First-principles data

Compound	Case	Theory	Remark	Result
surface reaction MoCl₂* + H* → MoCl* + HCl* on the Si-terminated Mo₅Si₃(110) surface	-	harmonic transition-state theory on r²SCAN+rVV10//rev-vdW-DF2	the same calculation in rev-vdW-DF2 missed its lab check on barriers; only an estimate, as no saddle converged	log10 of the forward rate constant in s⁻¹ (200 °C, per site at unit coverages) -9.7; log10 of the forward rate constant in s⁻¹ (300 °C, per site at unit coverages) -5.2; log10 of the forward rate constant in s⁻¹ (400 °C, per site at unit coverages) -2.1; log10 of the backward rate constant in s⁻¹ (300 °C, per site at unit coverages) 12.7
decomposition of surface-bound CH₂CH₂CCCHCHC to surface-bound CHCH₂CCCHCHC and hydrogen adatom on Ir(211)	-	harmonic transition-state theory on RPBE//rev-vdW-DF2	-	log10 of the forward rate constant in s⁻¹ (200 °C) 11.2; log10 of the forward rate constant in s⁻¹ (300 °C) 11.5; log10 of the forward rate constant in s⁻¹ (400 °C) 11.8; log10 of the backward rate constant in s⁻¹ (300 °C, per site at unit coverages) 7.3
H abstraction from SiHOC(CH₃)(CHC(CH₃)(O))* by the Ru/Si-terminated CsCl-type RuSi(110) surface to give SiOC(CH₃)(CHC(CH₃)(O))* and H*	-	harmonic transition-state theory on rev-vdW-DF2	this method missed its lab check on barriers	log10 of the forward rate constant in s⁻¹ (200 °C) 6.0; log10 of the forward rate constant in s⁻¹ (300 °C) 7.5; log10 of the forward rate constant in s⁻¹ (400 °C) 8.5; log10 of the backward rate constant in s⁻¹ (300 °C, per site at unit coverages) 8.3
the reaction SiHBr2* → SiHBr* + Br* on Si-terminated C54-TiSi2(111)	-	harmonic transition-state theory on r²SCAN+rVV10//rev-vdW-DF2	the same calculation in rev-vdW-DF2 missed its lab check on barriers; the saddle has no imaginary mode on a rigid slab	log10 of the forward rate constant in s⁻¹ (200 °C) 11.7; log10 of the forward rate constant in s⁻¹ (300 °C) 11.8; log10 of the forward rate constant in s⁻¹ (400 °C) 11.9; log10 of the backward rate constant in s⁻¹ (300 °C, per site at unit coverages) 9.7
the reaction CH2C(O)CHC(CH)O* → CH2C(O)CHC(C)O* + H* on Mo(111)	-	harmonic transition-state theory on optB88-vdW//rev-vdW-DF2	the same calculation in rev-vdW-DF2 missed its lab check on barriers	log10 of the forward rate constant in s⁻¹ (200 °C) 9.2; log10 of the forward rate constant in s⁻¹ (300 °C) 9.9; log10 of the forward rate constant in s⁻¹ (400 °C) 10.3; log10 of the backward rate constant in s⁻¹ (300 °C, per site at unit coverages) 3.4
reaction Ti(Cp)* + H* → Ti* + CpH* on Si-terminated TiSi(210) (axes b < c < a)	-	harmonic transition-state theory on r²SCAN+rVV10//rev-vdW-DF2	the same calculation in rev-vdW-DF2 missed its lab check on barriers; a lower minimum lies just before the saddle; only an estimate, as no saddle converged	log10 of the forward rate constant in s⁻¹ (200 °C, per site at unit coverages) -19.4; log10 of the forward rate constant in s⁻¹ (300 °C, per site at unit coverages) -13.6; log10 of the forward rate constant in s⁻¹ (400 °C, per site at unit coverages) -9.5
the reaction Al(CH3)Cl2* → Al(CH3)Cl* + Cl* on Cu(111)	-	harmonic transition-state theory on r²SCAN+rVV10//rev-vdW-DF2	the same calculation in rev-vdW-DF2 missed its lab check on barriers	log10 of the forward rate constant in s⁻¹ (200 °C) 10.4; log10 of the forward rate constant in s⁻¹ (300 °C) 10.8; log10 of the forward rate constant in s⁻¹ (400 °C) 11.2; log10 of the backward rate constant in s⁻¹ (300 °C, per site at unit coverages) 11.6; log10 of the reaction probability per collision from the gas (300 °C) 0.0
the reaction Ni(tmeda)Cl2* → Ni(CH3N(CH3)CH2CHN(CH3)CH3)Cl2* + H* on Al/Ni-terminated NiAl(110) precovered with 6.1 Cl per nm²	1.64 nm² cell, tmeda: tetramethylethylenediamine	harmonic transition-state theory on optB88-vdW//rev-vdW-DF2	the same calculation in rev-vdW-DF2 missed its lab check on clean surfaces' barriers; the layer rearranges into a higher form than its reference, and a lower one may exist; the search may have missed a lower arrangement of the layer; may be too fast, as any rise to the separated fragments isn't counted	log10 of the forward rate constant in s⁻¹ (200 °C) -10.1; log10 of the forward rate constant in s⁻¹ (300 °C) -6.1; log10 of the forward rate constant in s⁻¹ (400 °C) -3.2; log10 of the reaction probability per collision from the gas (300 °C, if the layer doesn't block it) -5.9
decomposition of surface-bound CH₃CH₂I to surface-bound CH₂CH₂I and hydrogen adatom on Rh(111)	-	harmonic transition-state theory on r²SCAN+rVV10//rev-vdW-DF2	the same calculation in rev-vdW-DF2 missed its lab check on barriers; the slab's lower magnetic state isn't used; a reactant or product has no intact minimum; further bonds break past the saddle	log10 of the forward rate constant in s⁻¹ (200 °C) 11.7; log10 of the forward rate constant in s⁻¹ (300 °C) 11.9; log10 of the forward rate constant in s⁻¹ (400 °C) 12.0; log10 of the reaction probability per collision from the gas (300 °C) 0.0
the reaction Ti(NH)I2* → TiI2* + NH* on N/Ti-terminated TiN(100)	-	harmonic transition-state theory on optB88-vdW//rev-vdW-DF2	the same calculation in rev-vdW-DF2 missed its lab check on barriers; the saddle has no imaginary mode on a rigid slab	log10 of the forward rate constant in s⁻¹ (200 °C) -13.9; log10 of the forward rate constant in s⁻¹ (300 °C) -9.2; log10 of the forward rate constant in s⁻¹ (400 °C) -5.9; log10 of the backward rate constant in s⁻¹ (300 °C, per site at unit coverages) 7.9
CHOH* → COH* + H* on Si/Ti-terminated Ti₅Si₃(0001)	-	harmonic transition-state theory on rev-vdW-DF2	this method missed its lab check on barriers; the program warned about an electronic state; the saddle is mainly another motion than the bond's breaking	log10 of the forward rate constant in s⁻¹ (200 °C) 4.8; log10 of the forward rate constant in s⁻¹ (300 °C) 6.3; log10 of the forward rate constant in s⁻¹ (400 °C) 7.3; log10 of the backward rate constant in s⁻¹ (300 °C, per site at unit coverages) -1.7
dissociation of adsorbed SiBr₂Cl₂ into SiBrCl₂* and Br* on Si-terminated t-WSi₂(112) (tetragonal)	-	harmonic transition-state theory on optB88-vdW//rev-vdW-DF2	the same calculation in rev-vdW-DF2 missed its lab check on barriers	log10 of the forward rate constant in s⁻¹ (200 °C) 8.8; log10 of the forward rate constant in s⁻¹ (300 °C) 9.4; log10 of the forward rate constant in s⁻¹ (400 °C) 9.9; log10 of the backward rate constant in s⁻¹ (300 °C, per site at unit coverages) -5.0; log10 of the reaction probability per collision from the gas (300 °C) -2.7
decomposition of surface-bound HCOO to surface-bound HCO and oxygen adatom on W(110)	-	harmonic transition-state theory on RPBE//rev-vdW-DF2	the saddle has no imaginary mode on a rigid slab; the saddle is mainly another motion than the bond's breaking	log10 of the forward rate constant in s⁻¹ (200 °C) 11.9; log10 of the forward rate constant in s⁻¹ (300 °C) 12.1; log10 of the forward rate constant in s⁻¹ (400 °C) 12.2; log10 of the backward rate constant in s⁻¹ (300 °C, per site at unit coverages) -3.3
cyclo[C(CH₂CH₃)CH₂CH₂CH₂CH₂]* ⟶ cyclo[C(CH₂CH₃)CH₂CH₂CH₂CH]* + H* on RuAl(100) with Al termination	-	harmonic transition-state theory on rev-vdW-DF2	this method missed its lab check on barriers	log10 of the forward rate constant in s⁻¹ (200 °C) 2.9; log10 of the forward rate constant in s⁻¹ (300 °C) 4.8; log10 of the forward rate constant in s⁻¹ (400 °C) 6.1; log10 of the backward rate constant in s⁻¹ (300 °C, per site at unit coverages) 5.4
dissociation of adsorbed N₂H₄ into adsorbed NH₂NH and H on NH-precovered Ru(0001) (5.9 NH per nm²)	A = 1.02 nm²	harmonic transition-state theory on RPBE//rev-vdW-DF2	-	log10 of the forward rate constant in s⁻¹ (200 °C) 7.0; log10 of the forward rate constant in s⁻¹ (300 °C) 8.1; log10 of the forward rate constant in s⁻¹ (400 °C) 8.8; log10 of the backward rate constant in s⁻¹ (300 °C, per site at unit coverages) 4.0
the reaction CH3CCH* → CH2CCH* + H* on Al/Sc-terminated Al3Sc(111)	-	harmonic transition-state theory on r²SCAN+rVV10//rev-vdW-DF2	the same calculation in rev-vdW-DF2 missed its lab check on barriers	log10 of the forward rate constant in s⁻¹ (200 °C) 2.6; log10 of the forward rate constant in s⁻¹ (300 °C) 4.3; log10 of the forward rate constant in s⁻¹ (400 °C) 5.5; log10 of the backward rate constant in s⁻¹ (300 °C, per site at unit coverages) 6.1; log10 of the reaction probability per collision from the gas (300 °C) 0.0
reaction RhH(CO)₂* + H* → Rh(CO)₂* + H₂* on the Al/Rh-terminated RhAl(110) surface	-	harmonic transition-state theory on optB88-vdW//rev-vdW-DF2	the same calculation in rev-vdW-DF2 missed its lab check on barriers	log10 of the forward rate constant in s⁻¹ (200 °C, per site at unit coverages) -6.1; log10 of the forward rate constant in s⁻¹ (300 °C, per site at unit coverages) -2.4; log10 of the forward rate constant in s⁻¹ (400 °C, per site at unit coverages) 0.2; log10 of the backward rate constant in s⁻¹ (300 °C, per site at unit coverages) -1.5
H loss from Ta(NH₃)I₃* to give Ta(NH₂)I₃* and H* on the N-terminated (101̄1) facet of epsilon-TaN	-	harmonic transition-state theory on optB88-vdW//rev-vdW-DF2	the same calculation in rev-vdW-DF2 missed its lab check on barriers; further bonds break past the saddle	log10 of the forward rate constant in s⁻¹ (200 °C) 7.3; log10 of the forward rate constant in s⁻¹ (300 °C) 8.3; log10 of the forward rate constant in s⁻¹ (400 °C) 8.9; log10 of the backward rate constant in s⁻¹ (300 °C, per site at unit coverages) -2.9
carbon-depositing step CCCC* → CCC* + C* on mixed nickel/silicon-terminated NiSi(111)	-	harmonic transition-state theory on optB88-vdW//rev-vdW-DF2	the same calculation in rev-vdW-DF2 missed its lab check on barriers; the saddle has no imaginary mode on a rigid slab; the surface itself rearranges; the barrier may be too low, as DFT didn't follow the whole path; the barrier may be far too high, as the path may not begin at the reactant's lowest pose	log10 of the forward rate constant in s⁻¹ (200 °C) -4.1; log10 of the forward rate constant in s⁻¹ (300 °C) -1.1; log10 of the forward rate constant in s⁻¹ (400 °C) 1.0
NH₂* → NH* + H* on the Si-terminated Mo₃Si(110) surface	-	harmonic transition-state theory on RPBE//rev-vdW-DF2	-	log10 of the forward rate constant in s⁻¹ (200 °C) -1.9; log10 of the forward rate constant in s⁻¹ (300 °C) 0.7; log10 of the forward rate constant in s⁻¹ (400 °C) 2.6; log10 of the backward rate constant in s⁻¹ (300 °C, per site at unit coverages) 4.9
reaction CoCp(CO)2* → Co(cyclo[CCHCHCHCH])(CO)2* + H* on Co/Si-terminated CoSi(100)	-	harmonic transition-state theory on RPBE//rev-vdW-DF2	-	log10 of the forward rate constant in s⁻¹ (200 °C) 10.4; log10 of the forward rate constant in s⁻¹ (300 °C) 10.8; log10 of the forward rate constant in s⁻¹ (400 °C) 11.1; log10 of the backward rate constant in s⁻¹ (300 °C, per site at unit coverages) 9.1; log10 of the reaction probability per collision from the gas (300 °C) -1.1
reaction TiCpCl3* → Ti(cyclo[CCHCHCHCH])Cl3* + H* on Al-terminated Al3Ti(110)	-	harmonic transition-state theory on optB88-vdW//rev-vdW-DF2	the same calculation in rev-vdW-DF2 missed its lab check on barriers	log10 of the forward rate constant in s⁻¹ (200 °C) 2.2; log10 of the forward rate constant in s⁻¹ (300 °C) 4.0; log10 of the forward rate constant in s⁻¹ (400 °C) 5.3; log10 of the backward rate constant in s⁻¹ (300 °C, per site at unit coverages) 0.8; log10 of the reaction probability per collision from the gas (300 °C) -3.9
reaction Al(iPr-amd)Cl* → Al(iPr-amd)* + Cl* on Al/Co-terminated CoAl(110)	iPr-amd: N,N'-diisopropylacetamidinate	harmonic transition-state theory on RPBE//rev-vdW-DF2	the program warned about an electronic state	log10 of the forward rate constant in s⁻¹ (200 °C) 10.5; log10 of the forward rate constant in s⁻¹ (300 °C) 10.9; log10 of the forward rate constant in s⁻¹ (400 °C) 11.2; log10 of the backward rate constant in s⁻¹ (300 °C, per site at unit coverages) 10.2
the reaction dmap* + NH3* → Hdmap* + NH2* on Ni(111)	Hdmap: 1-dimethylamino-2-propanol, dmap: 1-dimethylamino-2-propoxide	harmonic transition-state theory on optB88-vdW//rev-vdW-DF2	the same calculation in rev-vdW-DF2 missed its lab check on barriers	log10 of the forward rate constant in s⁻¹ (200 °C, per site at unit coverages) 0.3; log10 of the forward rate constant in s⁻¹ (300 °C, per site at unit coverages) 2.3; log10 of the forward rate constant in s⁻¹ (400 °C, per site at unit coverages) 3.7; log10 of the backward rate constant in s⁻¹ (300 °C, per site at unit coverages) 9.5